{"compound": "Si2H6 adsorbed on Mo(321)", "method": "detailed balance with unit sticking on optB88-vdW//rev-vdW-DF2", "remark": "the same calculation in rev-vdW-DF2 missed its lab check on binding energies; some starts fell apart, so it may be short-lived", "common logarithm of the desorption rate coefficient k_des in s⁻¹ at 200 °C": -10.5, "common logarithm of the desorption rate coefficient k_des in s⁻¹ at 300 °C": -5.7, "common logarithm of the desorption rate coefficient k_des in s⁻¹ at 400 °C": -2.4}